First-principles data

Task: estimate the PBEsol result for Si: silicon with 1 As and 3 Si added, in charge state +2, structure 86823c.
Answer: energy relative to the starting structure 0.24 eV